| Compound | Case | Theory | Remark | Result |
|---|---|---|---|---|
| a (110) superlattice of perovskite SrTiO3 and BaTiO3 | 1 and 1 cation planes in turn, stress-free, space group Pm, pseudocubic axes a ≤ b | DFT (LDA) | not checked against measurements; omits the quantum motion that keeps real SrTiO3 non-polar | average a-axis polar displacement of titanium atoms 0.060 angstrom; average polar displacement of Ti along b 0.060 angstrom; average polar displacement of Ti along c 0.020 angstrom |
| (Y, F) co-doped rutile TiO2 with 2 Y replacing Ti and 2 F replacing O in 8 formula units | lowest-energy config. found, stress = 0, SG P1, ideal rutile axes, a ≤ b | DFT-PBEsol | not checked against measurements; the rutile cell is partly reconstructed; undoped rutile TiO2 comes out much too soft; includes local shifts around the defects | average a-axis polar displacement of titanium atoms 0.033 angstrom; average polar displacement of Ti along b 0.008 angstrom; average polar displacement of Ti along c 0.011 angstrom; ionic polarization P_ion (nominal charges) 6.5 μC/cm2 |
| SrTiO3 (perovskite, 4 f.u. cell, 1 Ba in place of Sr) | (110) film at -2% biaxial strain, space group Pmm2, pseudocubic axes a ≤ b | r2SCAN+rVV10 | not checked against measurements; functionals disagree on how polar it is; for one orientation of the dopants; its symmetry isn't settled; omits the quantum motion that keeps real SrTiO3 non-polar; includes local shifts around the defects | average a-axis polar displacement of titanium atoms 0.066 angstrom; average polar displacement of Ti along b 0.066 angstrom; average polar displacement of Ti along c 0.000 angstrom |
| yttrium-doped TiO2 anatase with interstitial hydrogen (2 Y in place of Ti and 2 H_int in 8 formula units) | most favorable arrangement found, P1 symmetry, no external stress, a ≤ b in the ideal anatase frame | DFT-PBEsol | not checked against measurements; the anatase cell is partly reconstructed; includes local shifts around the defects | average a-axis polar displacement of titanium atoms 0.017 angstrom; average polar displacement of Ti along b 0.023 angstrom; average polar displacement of Ti along c 0.051 angstrom; ionic polarization P_ion (nominal charges) 9.6 μC/cm2 |
| anatase TiO2 with 2 Y for Ti and 1 W for Ti in 8 formula units | lowest arrangement found, stress-free, space group P1, the ideal anatase cell's axes a ≤ b | DFT-PBEsol | not checked against measurements; the anatase cell is partly reconstructed; includes local shifts around the defects | average a-axis polar displacement of titanium atoms 0.003 angstrom; average polar displacement of Ti along b 0.117 angstrom; average polar displacement of Ti along c 0.010 angstrom |
| Sc-doped rutile TiO2 with 2 Sc replacing Ti and 1 O vacancy per 8 formula units | most stable structure found, monoclinic Cm, (110) film epitaxially constrained to MoO2, axes referred to ideal rutile with a ≤ b | r2SCAN+rVV10 | not checked against measurements; for one orientation of the dopants; undoped rutile TiO2 comes out much too soft; includes local shifts around the defects | average a-axis polar displacement of titanium atoms 0.062 angstrom; average polar displacement of Ti along b 0.100 angstrom; average polar displacement of Ti along c 0.000 angstrom; ionic polarization P_ion (nominal charges) 4.0 μC/cm2 |
| TiO2:Mg,Ta (rutile, 1 Mg_Ti + 2 Ta_Ti in 16 f.u.) | stress-free Cm structure, most stable atomic arrangement found, ideal rutile cell setting (a ≤ b) | DFT (LDA) | not checked against measurements; the rutile cell can't hold a distortion that may lower it; functionals disagree on how polar it is; undoped rutile TiO2 comes out much too soft; includes local shifts around the defects | average a-axis polar displacement of titanium atoms 0.009 angstrom; average polar displacement of Ti along b 0.009 angstrom; average polar displacement of Ti along c 0.005 angstrom |
| anatase-type TiO2 with Ti-site co-doping by 1 Nd and 1 Ta per 8 formula units | most favorable arrangement found, P1 symmetry, no external stress, a ≤ b in the ideal anatase frame | DFT-PBEsol | not checked against measurements; includes local shifts around the defects | average a-axis polar displacement of titanium atoms 0.021 angstrom; average polar displacement of Ti along b 0.024 angstrom; average polar displacement of Ti along c 0.070 angstrom |